Computed values

[hybrid DFT (HSE06)] Ag3PS4 in P-43m: lowest optical-branch frequency at the BZ center (negative for an imaginary mode) = 18.65 cm^-1
[DFT (PBEsol)] Sr3Fe2O5 in Immm, at p = 4 GPa (remark: doubtful): lowest optical-branch frequency at the BZ center (negative for an imaginary mode) = 95.65 cm^-1
[DFT (r2SCAN)] ordered LiSn0.5Ge0.5Br3 in R3: lowest optical-branch frequency at the BZ center (negative for an imaginary mode) = 39.57 cm^-1, n∞ (orientational average) = 1.958
[DFT (PBEsol)] LiLuPdSn in F-43m: lowest optical-branch frequency at the BZ center (negative for an imaginary mode) = 136.4 cm^-1, birefringence Δn (ne − no) = 0.000
[B3LYP] ZnTlAlSe3Te in P1, -1.5% (001) biaxial strain, out-of-plane dimension fixed: lowest optical-branch frequency at the BZ center (negative for an imaginary mode) = 58.60 cm^-1
[DFT (r2SCAN)] ordered InP0.25As0.75 in Amm2: lowest optical-branch frequency at the BZ center (negative for an imaginary mode) = 44.91 cm^-1, κl,avg (300 K) = 28.45 W m-1 K-1, κl,avg (300 K, no isotope scattering) = 28.50 W m-1 K-1
[hybrid DFT (HSE06)] BaPdAlGa in R3m: lowest optical-branch frequency at the BZ center (negative for an imaginary mode) = 62.25 cm^-1
[DFT (PBEsol)] CaPtAuIn in R3m: lowest optical-branch frequency at the BZ center (negative for an imaginary mode) = 51.50 cm^-1
[DFT (r2SCAN)] VGe2 in I4/mmm: lowest optical-branch frequency at the BZ center (negative for an imaginary mode) = 166.3 cm^-1
[DFT (PBEsol)] Mg2PbHg3Se3Te3 in Cm: lowest optical-branch frequency at the BZ center (negative for an imaginary mode) = 25.29 cm^-1
[DFT (PBEsol)] RbKCa2Sb2 in P4mm: lowest optical-branch frequency at the BZ center (negative for an imaginary mode) = 48.74 cm^-1, orientationally averaged electronic relative permittivity εr,∞ = 6.229, n∞ (orientational average) = 2.496
[revPBE0] 15R-SiC in R3m, uniaxial strain ε = +1.6% along [11-20]: lowest optical-branch frequency at the BZ center (negative for an imaginary mode) = 168.4 cm^-1
[rev-vdW-DF2] SiSTe in R-3m, (0001) plane strained biaxially by +1.5%: lowest optical-branch frequency at the BZ center (negative for an imaginary mode) = 26.69 cm^-1
[DFT (r2SCAN)] MoNi5 in Cmmm: lowest optical-branch frequency at the BZ center (negative for an imaginary mode) = 168.0 cm^-1
[MACE-MPA-0 (machine-learned potential)] La2Pd3 in Immm: lowest optical-branch frequency at the BZ center (negative for an imaginary mode) = 44.83 cm^-1
[DFT (PBEsol)] ordered ZnSe0.25S0.5Te0.25 in Cm, uniaxial strain ε = +3.6% along [100]: lowest optical-branch frequency at the BZ center (negative for an imaginary mode) = 49.89 cm^-1
[DFT (PBEsol)] ordered Y3Al0.5Ga0.5Se2 in C2/m, (001) plane strained biaxially by +0.5%: lowest optical-branch frequency at the BZ center (negative for an imaginary mode) = 81.26 cm^-1
[DFT (PBEsol)] SrCaAu2 in Amm2: lowest optical-branch frequency at the BZ center (negative for an imaginary mode) = 58.71 cm^-1, electron-phonon coupling strength λ = 0.285, electron MFP at 300 K = 11.10 nm
[DFT (PBEsol)] Sc6AlSn in P4/mmm: lowest optical-branch frequency at the BZ center (negative for an imaginary mode) = 103.2 cm^-1, e-ph resistivity at 300 K (I ∥ ab) = 77.82 μΩ cm, e-ph resistivity at 300 K (I ∥ c) = 77.68 μΩ cm, electron-phonon coupling strength λ = 0.912, electron MFP at 300 K = 2.002 nm
[AM05] Ag2Sb in Fm-3m: lowest optical-branch frequency at the BZ center (negative for an imaginary mode) = 94.84 cm^-1
[DFT (PBEsol)] BaAuIn2Ge in I4mm: lowest optical-branch frequency at the BZ center (negative for an imaginary mode) = 57.20 cm^-1, e-ph resistivity at 300 K (I ∥ ab) = 18.67 μΩ cm, e-ph resistivity at 300 K (I ∥ c) = 50.45 μΩ cm, electron-phonon coupling strength λ = 0.382, electron MFP at 300 K = 9.460 nm
[PET-OMAD-S (machine-learned potential)] Ag5Sn in R32, (10-10) plane strained biaxially by +3.6%: lowest optical-branch frequency at the BZ center (negative for an imaginary mode) = 62.47 cm^-1
[PET-MAD-S 1.6 (machine-learned potential)] AgCu2VSe4 in P-42m: lowest optical-branch frequency at the BZ center (negative for an imaginary mode) = 43.90 cm^-1, κl,avg (300 K) = 1.739 W m-1 K-1, κ_lat ⊥ c at 300 K = 1.993 W m-1 K-1, lattice contribution to the c-axis thermal conductivity at 300 K = 1.230 W m-1 K-1, κl,avg (300 K, no isotope scattering) = 1.749 W m-1 K-1
[PET-MAD-S 1.6 (machine-learned potential)] TaV2Mo3 in Cmmm: lowest optical-branch frequency at the BZ center (negative for an imaginary mode) = 126.7 cm^-1